DFT results

| Formula | Symmetry | Case | Theory | Remark | Result |
|---|---|---|---|---|---|
| α-Al2O3 | R-3c, no. 167 | Re_{Al}, net spin 0 μB at charge +4 and 1 μB at charge +3 | r2SCAN | an unsure charge correction; this method missed its lab check | (+4/+3) thermodynamic transition level above the valence band edge 0.02 eV; (+4/+3) thermodynamic transition level below the conduction band edge 7.13 eV |
| adsorbed C2H2 on Al-terminated NiAl(100) | - | - | detailed balance with unit sticking on RPBE//rev-vdW-DF2 | the same calculation in rev-vdW-DF2 missed its lab check on binding energies | log10 k_des(200 °C) in s⁻¹ -9.6; log10 k_des(300 °C) in s⁻¹ -5.0; log10 k_des(400 °C) in s⁻¹ -1.7 |
| polar orthorhombic (Pca21) HfO2 with Be on 3.12% of the cation sites and compensating vacancies on 1.56% of the O sites | - | (111) film at 0% biaxial strain, one quasi-random Hf31BeO63 cell, uniform polarization reversal through the tetragonal structure | PBEsol | the same calculation in r2SCAN+rVV10 missed its lab check; the tetragonal structure is distorted; real films switch at far lower fields | ideal coercive field from the steepest point of the switching energy profile, forward 14.5 MV/cm; theoretical intrinsic coercivity from the steepest slope of the polarization-reversal path, backward 12.9 MV/cm |
| TaC | Fm-3m | Hf on Ta's site | PBEsol on r2SCAN geometries | not checked against measurements | defect formation energy of dissolved Hf, chemical potentials fixed by bulk Hf and bulk Ta -0.86 eV |
| magnesium oxide MgO | - | Pd_{Mg}, charge 0, spin 1, about Oh symmetry, nucleus: Mg with 6 O at 2.04 to 2.11 Å, 4.24 Å from the atom with the most spin, mean of 6 alike | r2SCAN on HSE06 geometries | - | ²⁵Mg NQCC -2.54 MHz; N↑ − N↓ in the atom's Voronoi cell 0.008 electrons |
| PtAl2 | Fm-3m | P trapped at a vacancy of Pt, P next to 8 Al | r2SCAN | - | q_Bader(P) -2.57 e; P Bader volume 30.4 Å³ |
| first transition state in the aqueous cleavage of the Ge-O bond of GeH2(GeH3)-OH (a cluster model of germanium) by HF | - | 3 further explicit waters, etchant at 1 mol/L, associative path; at this point: Ge-F forms and 4 H transfers | B3LYP-D4/C-PCM | - | magnitude of the imaginary frequency ν‡ 386 cm-1 |
| Zr-doped (11-23)[1-100] symmetric tilt GB in hcp Ru | - | one solute atom per 0.83 nm² | r2SCAN | not checked against measurements; the host has moments that may be an artifact | E(solute at its as-cleaved free-surface site) − E(solute on a substitutional site in bulk Ru) -1.82 eV |
| the reaction CH3NCH2* → CH2NCH2* + H* on Al-terminated Ni2Al3(10-11) | - | - | harmonic transition-state theory on RPBE//rev-vdW-DF2 | - | log₁₀ of the forward rate constant kf (s⁻¹) at 200 °C 5.6; log₁₀ of the forward rate constant kf (s⁻¹) at 300 °C 6.9; log₁₀ of the forward rate constant kf (s⁻¹) at 400 °C 7.8; base-10 logarithm of the per-site reverse rate constant in s⁻¹ at 300 °C and unit coverages 7.9; log10 of the reaction probability per incident gas molecule at 300 °C 0.0 |
| bare (-111) surface of monoclinic HfO2 | - | C atom (bonded to H, C and 2 Co) of intact adsorbed dicobalt hexacarbonyl tert-butylacetylene, coverage 0.76 per nm² | HSE06 ΔSCF on r2SCAN+rVV10 geometries | not checked against measurements; at best metastable, as a reacted form is lower | core-level C 1s binding-energy shift (relative to C bonded to H, C and 2 Co in gaseous CCTBA) -1.23 eV |
| trigonal LiNbO3 | - | Cu_{Nb} | r2SCAN | this charge state isn't settled | net atomic charge of Cu from Bader analysis, defect charge state +4 1.44 e; net atomic charge of Cu from Bader analysis, defect charge state +1 1.46 e |
| zinc-blende GaAs | F-43m | Fe on Ga's site, in its lowest form at each charge | HSE06 | - | V_rel (q = 0) -0.1 Å³; formation energy sensitivity to equibiaxial tensile strain in the (001) plane for the defect with charge 0, ∂E_form/∂ε 1 meV/%; dE_f/dε (uniaxial stress ∥ [110], tensile ε > 0, q = 0) 0 meV/% |